HSE06-D3(BJ)//r2SCAN+rVV10 run on OH-terminated amorphous SiO2 (4.1 OH nm⁻²), reaction O-H* + Ru(cymene)(chd) → O-Ru(cymene)(chd·H)* (Ru(cymene)(chd) = (1,3-cyclohexadiene)(p-cymene)ruthenium), 1.45 nm² cell (remark: not checked against measurements; one patch of a glass that a learned potential made; the slab has a lower form) finished: adsorbed-product state energy with respect to the isolated reactants = -1.16 eV
ωB97M-V without VV10//ωB97X-D3(BJ) run on gaseous Hf(OiPr)4, name: tetraisopropoxohafnium (remark: not checked against measurements) finished: electronic contribution to the mean static polarizability = 30.9 Å^3